When Au5Sn in R32 is calculated with GGA-PBEsol (remark: doubtful), the density of states within about 0.4 eV of the Fermi level is 0.252 states/eV per atom.
We ran GGA-PBE on a neutral N vacancy in ZrTiN2 in P3m1 (36-atom cell) and found that its density of states within about 0.4 eV of the Fermi level is 0.347 states/eV per atom.
We ran GGA-PBE on Co$_{2}$Pd$_{2}$Ag$_{5}$Sn$_{3}$ in P3m1, trigonal and found that its density of states within about 0.4 eV of the Fermi level is 0.573 states/eV per atom, its spin polarisation near the Fermi level is -45.53 % and its largest spin moment on one atom is 1.788 μB.
When CaCdZn$_{4}$Ge$_{2}$ in R$\bar{3}$m, rhombohedral is calculated with GGA-PBE, the density of states within about 0.4 eV of the Fermi level is 0.329 states/eV per atom.